CuInS2(110) grown on tetragonal BaTiO3(110) was studied in r2SCAN+rVV10 with HSE06 band edges, where its valence band offset E_v(CuInS2) − E_v(BaTiO3) equals 2.37 eV and its conduction band offset E_c(CuInS2) − E_c(BaTiO3) equals 0.271 eV.

Within r2SCAN+rVV10 with HSE06 band edges, the GaS/PtTeS vdW heterojunction is found to have a conduction band offset E_c(GaS) − E_c(PtTeS) of 1.67 eV.

Within r2SCAN+rVV10, TiSi2(111) (Fddd) deposited on SrMg2As2(0001), coincidence cell 4 (remark: this method failed a lab check: work of separation) is found to have a work of interfacial separation of 0.999 J/m^2.

Within r2SCAN+rVV10 with HSE06 band edges, F-43m CdS(100) on Amm2 BaTiO3(100), fit 3 is found to have a valence band offset E_v(CdS) − E_v(BaTiO3) of 1.39 eV and a conduction band offset E_c(CdS) − E_c(BaTiO3) of -0.0178 eV.

Cu(110) on top of CuBSe2(110) was studied in r2SCAN+rVV10 with HSE06 band edges (remark: this method failed a lab check: a barrier's change between two metals on one substrate), where its n-type SBH equals 1.64 eV and its p-type SBH equals 0.708 eV.

Immm Nb3B4(001) on R-3m NaYS2(0001) was studied in r2SCAN+rVV10 with HSE06 band edges (remark: this method failed a lab check: a barrier's change between two metals on one substrate), where its n-type SBH equals 0.238 eV and its p-type SBH equals 2.94 eV.

Within r2SCAN+rVV10 with HSE06 band edges, an IrO2(110) contact to single-layer ZrSe2 (remark: this method failed a lab check: a barrier's change between two contacts, against spectra) is found to have an n-type SBH of 0.674 eV and a p-type SBH of 0.368 eV.

Within r2SCAN+rVV10, Fm-3m Ca(110) on Imma Ca3GeO(121) (remark: this method failed a lab check: work of separation) is found to have a work of interfacial separation of 1.06 J/m^2.

Within r2SCAN+rVV10, Au(110) deposited on Li3NbO4(100), coincidence cell 3 (remark: this method failed a lab check: work of separation) is found to have a work of interfacial separation of 0.616 J/m^2.

Within r2SCAN+rVV10 with HSE06 band edges, Cu(100) on top of BiOF(001) (remark: this method failed a lab check: a barrier's change between two metals on one substrate) is found to have an n-type SBH of 0.607 eV and a p-type SBH of 3.60 eV.

Within r2SCAN+rVV10, SnSe2(0001) deposited on ZrSiO4(100) is found to have a work of interfacial separation of 0.301 J/m^2, a shortest interfacial contact distance of 3.08 Å and an interfacial dipole of 0.0274 eV.

F-43m CdS(110) on C2/c Al2Ge2O7(110) was studied in r2SCAN+rVV10, where its work of interfacial separation equals 0.705 J/m^2, its shortest interfacial contact distance equals 2.19 Å and its interfacial dipole equals -0.416 eV.

Within r2SCAN+rVV10, hexagonal C(0001) deposited on SnF3(100) (remark: this method failed a lab check: work of separation) is found to have a work of interfacial separation of 0.174 J/m^2.

Li(110) deposited on V3B2(110), coincidence cell 4 was studied in r2SCAN+rVV10, where its work of interfacial separation equals 2.68 J/m^2, its shortest interfacial contact distance equals 2.21 Å and its work function of Li minus that of V3B2 equals -2.09 eV.

Within r2SCAN+rVV10, Hf(10-10) deposited on Rb2ZnCl4(011) is found to have a shortest interfacial contact distance of 2.58 Å and an interfacial dipole of -0.256 eV.

Within r2SCAN+rVV10 with HSE06 band edges, an Al(111) contact to single-layer GaTe (remark: this method failed a lab check: a barrier's change between two contacts, against spectra) is found to have an n-type SBH of 0.561 eV and a p-type SBH of 1.56 eV.

La0.5Bi0.5Al0.75Sc0.25O3/Ba0.5Sr0.5TiO3 on SrTiO3(001) was studied in a dielectric-dependent hybrid+SOC, where its valence band offset E_v(La0.5Bi0.5Al0.75Sc0.25O3) − E_v(Ba0.5Sr0.5TiO3) equals 0.211 eV, its calculated E_g(La0.5Bi0.5Al0.75Sc0.25O3) equals 4.23 eV and its calculated E_g(Ba0.5Sr0.5TiO3) equals 3.30 eV.

Within r2SCAN+rVV10, ScAs(100) deposited on ThCl4(001), coincidence cell 2 (remark: this method failed a lab check: work of separation) is found to have a work of interfacial separation of 0.504 J/m^2.

Within r2SCAN+rVV10, Bi2Te3 on MgAl2Se4 is found to have a binding energy per unit area of 12.1 meV/Å^2, a van der Waals gap of 3.63 Å and an interfacial dipole of 0.108 eV.

Within r2SCAN+rVV10 with HSE06 band edges, NaCl(100) grown on ErNiSb(100) (remark: 4f levels left out) is found to have a valence band offset E_v(NaCl) − E_v(ErNiSb) of -5.12 eV and a conduction band offset E_c(NaCl) − E_c(ErNiSb) of 1.17 eV.

Within a dielectric-dependent hybrid+SOC, the interface of SrZrO3 with SrHf0.25Ti0.75O3 (substrate: NdScO3(001)) is found to have a valence band offset E_v(SrZrO3) − E_v(SrHf0.25Ti0.75O3) of -0.652 eV, a calculated E_g(SrZrO3) of 5.88 eV and a calculated E_g(SrHf0.25Ti0.75O3) of 3.69 eV.

Within r2SCAN+rVV10, NbTe4(110) deposited on AuZn(110), coincidence cell 3 is found to have a work of interfacial separation of 0.751 J/m^2, a shortest interfacial contact distance of 2.58 Å and a work function of NbTe4 minus that of AuZn of -0.973 eV.

Within r2SCAN+rVV10, P-6m2 ZrTe(11-20) on C2/c ZnSiO3(110), fit 2 (remark: this method failed a lab check: work of separation) is found to have a work of interfacial separation of 1.23 J/m^2.

Within r2SCAN+rVV10 with HSE06 band edges, Bi2Te2S(0001) grown on SnSb2Te4(0001) is found to have a valence band offset E_v(Bi2Te2S) − E_v(SnSb2Te4) of -0.570 eV and a conduction band offset E_c(Bi2Te2S) − E_c(SnSb2Te4) of -0.555 eV.